Task: estimate the HISS result for substitutional Si on an Hf site near the amorphous HfO2/amorphous SiO2 interface (0.3 Å into the amorphous HfO2 from interface 2, at a site bonded to 7 O) (remark: one site in one model; the glass itself may hold the carrier; not converged with the cell's size; the same calculation in HSE06 missed its lab check).
Answer: transition level above valence band of amorphous HfO2 (0/-2) 5.69 eV

Q: What does r2SCAN give for interstitial O near the interface of amorphous HfO2 on amorphous Al2O3 (5.1 Å into the amorphous Al2O3 from interface 2, bonded to 2 O at charge +2, bonded to 3 Al at charge -2) (remark: one site in one model; a metastable level in HSE06; the defect moves or rebonds away from this site; the same calculation in HSE06 missed its lab check)?
A: The transition level above valence band of amorphous HfO2 (0/-1) is 1.10 eV.